Computed values

At the HSE06 (partly with r2SCAN force constants) + T-matrix and Boltzmann transport level, the point defect Al_{C} in 4H-SiC (polytype 4H, C h-site, defect charge +1, spin 2S = 2, no carrier-phonon scattering, N_def = 1×10²⁰ cm⁻³, orientational average) (remark: the same calculation in r2SCAN missed its lab check on dopants that give free carriers; leaves out scattering by the defect's spin or reorientation; from a small supercell, whose images affect the defect strongly) shows a lattice thermal conductivity at 300 K with defect scattering from the mass difference only of 408 W m⁻¹ K⁻¹.

According to HSE06 hybrid DFT, D019 WIr3 in P63/mmc (r2SCAN structure) has a specific Sharvin conductance, (0001) plane of 0.717 ×10¹⁵ S/m², a specific Sharvin conductance, (10-10) plane of 0.610 ×10¹⁵ S/m², a specific Sharvin conductance, (11-20) plane of 0.605 ×10¹⁵ S/m² and a specific Sharvin conductance, (10-11) plane of 0.743 ×10¹⁵ S/m².

At the rev-vdW-DF2 level, the bond scission of adsorbed CHCHCO that gives CCHCO* and H* on cobalt (0001) (remark: not checked against measurements) shows a ΔE of reaction with adsorbates at infinite separation of 0.02 eV.

According to PW6B95-D3(BJ)//ωB97X-D3(BJ), the bimolecular gas-phase addition step Si₂H₆ + OsO₄ → OsO₂(SiH₃O)₂ (remark: not checked against measurements) has a Δ‡H at 298 K (singlet PES, referenced to separated reactants) of 53.3 kJ mol⁻¹.